First-principles data

crystal, symmetry, method, result
Ce₂MnCuSi₄, "Amm2, No. 38", MS-B86bl, density of states within about 0.2 eV of the Fermi level 1.060 states/eV per atom; spin polarisation near the Fermi level -6.66 %; largest spin moment on one atom 1.987 μB
MoPd, "Pmma, No. 51", r²SCAN, density of states within about 0.2 eV of the Fermi level 0.759 states/eV per atom; mean Fermi velocity 3.861 10⁵ m/s